First-principles data

At the r²SCAN level, an O atom (bonded to 1 In and 2 Ga; 3.28 Å from the defect) at an O vacancy (charge +2; the missing O was bonded to 1 Ga and 3 Zn; nearest metals Zn at 2.1 Å, Zn at 2.1 Å, Ga at 2.1 Å, Zn at 2.3 Å and Ga at 3.1 Å) in amorphous-phase InGaZnO4 (remark: not checked against measurements; a learned potential made the glass; without the cell's charged background, about 0.2 eV higher per unit of positive charge; with the core hole its sign may differ) shows an O 1s binding energy shift without final-state effects, relative to the O average in the defect-free film of 0.06 eV and an initial-state O 1s core-level binding energy shift relative to the same atom in the defect-free structure of 0.11 eV.